First-principles data

| formula | theory | remark | thermochemical reaction threshold ΔE(0 K) [eV] |
|---|---|---|---|
| NH$_{2}$⁻ formation from Sn(NH$_{2}$)$_{4}$ by gas-phase DEA with loss of neutral Sn(NH$_{2}$)$_{3}$ | ωB97M-V//ωB97X-D3(BJ) | not checked against measurements | 2.47 |